{"formula": "beta-AlGaO₃", "sg": "C2/m", "case": "(100)-oriented surface, 17.7 Å thick layer", "xc": "DFT (PBE)", "surface energy γ [J/m2]": 0.63}
{"formula": "Ta5NbW6", "sg": "Cm", "xc": "DFT (PBE)", "calculated density [g/cc]": 17.09, "average nearest-neighbor distance [angstrom]": 2.756, "a [angstrom]": 6.455, "lattice parameter b [angstrom]": 9.226, "c lattice constant [angstrom]": 7.042, "∠(a, c) of the conventional cell [°]": 103.1}
{"formula": "O₂STeZr₂", "sg": "P2₁", "xc": "DFT-LDA", "ΔEf [eV per atom]": -2.50}
{"formula": "CdMgO₃Zn", "sg": "P3m1", "case": "(112̄0)-oriented surface, 7.7 Å thick layer", "xc": "DFT (PBEsol)", "EA [eV]": 4.29}
{"formula": "NiO", "sg": "Fm-3m", "case": "(001) surface, 6.1 Å film", "xc": "DFT (PBE)", "remark": "not the ground state", "net magnetization [Bohr magnetons per atom]": 0.53}
{"formula": "CIY", "case": "nitrogen replacing carbon (NC) in a sheet, 12.5% N doping", "xc": "r2SCAN meta-GGA", "vertical height h between the lowest and highest atoms [angstrom]": 6.967, "d_avg (doped site to nearest atom) [angstrom]": 1.352, "ΔA_atom/A_atom [%]": 0.463}
{"formula": "In2TeS", "sg": "Pmn21", "case": "(100) surface, 4.3 Å film", "xc": "DFT (PBEsol)", "valence band maximum below the vacuum level [eV]": 5.45}
{"formula": "vacancy-ordered double perovskite Rb2TiCl6", "sg": "Fm-3m", "case": "(111) surface, 11.8 Å film", "xc": "DFT-LDA", "valence band maximum below the vacuum level [eV]": 6.91}
{"formula": "MoO₁₂Re₃", "sg": "P4/mmm", "case": "neutral interstitial rhenium (Reᵢ), supercell of 32 atoms", "xc": "r2SCAN+rVV10", "remark": "doubtful", "density of electronic states g(E) within roughly 0.4 eV on either side of the Fermi level [states/eV per atom]": 0.230}
{"formula": "NbO₈Ru₂V", "sg": "Immm", "xc": "DFT-LDA", "density of electronic states g(E) within roughly 0.4 eV on either side of the Fermi level [states/eV per atom]": 0.628, "spin polarization near EF [%]": -0.75, "largest local spin magnetic moment μ_spin [Bohr magnetons]": 0.324}
{"formula": "HgSeTeZn", "sg": "P3m1", "case": "antimony replacing tellurium (SbTe), 1-in-9 replacement", "xc": "DFT (PBEsol)", "remark": "doubtful", "total magnetic moment per cell [Bohr magnetons]": 0.130, "largest local spin magnetic moment μ_spin [Bohr magnetons]": 0.016}
{"formula": "CaCd₂La", "sg": "Fm3̄m", "case": "(110)-oriented surface, 8.1 Å thick layer", "xc": "PBE+D4", "density of electronic states g(E) within roughly 0.2 eV on either side of the Fermi level [states/eV per atom]": 0.967}